At the GLLB-SC level, a nanosheet of AlCl3 shows a conduction-band effective mass of 1.39 m_e. At the GGA-PBEsol level, hexagonal BaScBO3F2 (#190) shows a conduction-band effective mass of 1.91 m_e. According to GLLB-SC, a sheet of W2S3Se has a conduction-band effective mass of 0.35 m_e. According to GGA-PBE, orthorhombic Ba2ZrTiO6 (#38) (ε_[100] = +0.5%, uniaxial) has a conduction-band effective mass of 0.74 m_e. According to GLLB-SC, orthorhombic ZnSiN2 (ε_[001] = -3%, uniaxial) has a conduction-band effective mass of 0.34 m_e. At the r2SCAN meta-GGA level, HfZrSn2S8 (C2/m) (+1% uniaxial strain along [010]) shows a conduction-band effective mass of 0.24 m_e. At the DFT-LDA level, trigonal YIn2N3 (#164) shows a conduction-band effective mass of 0.11 m_e. At the r2SCAN meta-GGA level, monoclinic Cd3ZnS3Se (#6) shows a conduction-band effective mass of 0.15 m_e.